Calculated properties

the gas-phase oxidative addition Ru(Me-amd)2(CO) + N2H4 → Ru(Me-amd)2(NH2)2(CO), Me-amd: N,N'-dimethylacetamidinate
functional: ωB97X-D3(BJ)
remark: a species has a lower, rearranged form
N-N distance (broken bond, in the product): 2.75 Å
N-N Mayer bond order (broken bond, in the product): 0.00
Ru-N distance (shorter new bond in the product): 1.96 Å
Ru-N Mayer bond order (shorter new bond in the product): 1.04
Ru-N distance (longer new bond in the product): 2.07 Å
Ru-N Mayer bond order (longer new bond in the product): 0.89